optB88-vdW gives Rb4K4SeS3 (Pm) (remark: doubtful: it includes the strain energy of another functional's geometry) an energy of mixing from RbKS and RbKSe in the Pnma structure of 2.166 meV/atom.